Calculations on a (11$\bar{2}$0)-oriented ScInAl surface (P$\bar{6}$m2) (7.0 Å film) with hybrid DFT (HSE06) (remark: doubtful: it includes the strain energy of another functional's geometry) yield a surface energy of 0.96 J/m2.